Calculated properties

AM05 run on tetragonal Ba2RuMnBi4 (I-4m2) (remark: doubtful) finished: theoretical band gap = 0.00 eV
HSE06 run on zinc-blende ZnTe finished: theoretical band gap = 2.00 eV [measured: band gap 2.26 eV (bulk)]